Computed values

PBEsol predicts that tetragonal ordered Na0.5Li0.5LuO2 in No. 119 has an electron effective mass m* of 0.40 mₑ.

PBE predicts that TiRuIr2O8 in Cmm2 (-1.6% uniaxial strain along [010]) has a lattice constant a of 6.444 Å, a unit cell dimension b of 6.390 Å, a lattice constant c of 6.271 Å, a mass per unit volume of 8.506 g cm⁻³, a mean nearest-neighbor separation of 1.965 Å and a shortest O–X distance (X in the first shell) of 1.944 Å.

PBEsol gives rhombohedral K2ZnC2O6 in No. 166 (remark: doubtful) an electron effective mass m* of 0.65 mₑ.

rev-vdW-DF2 gives rhombohedral ordered Si3.5Ge0.5C3 in No. 160 (under 6 GPa pressure) a lattice constant a of 3.037 Å, a lattice constant c of 60.20 Å, a mass per unit volume of 3.537 g cm⁻³, a mean nearest-neighbor separation of 1.909 Å, a shortest Ge–X distance (X in the first shell) of 2.469 Å and a longest Ge–X distance (X = first-shell neighbor) of 2.469 Å.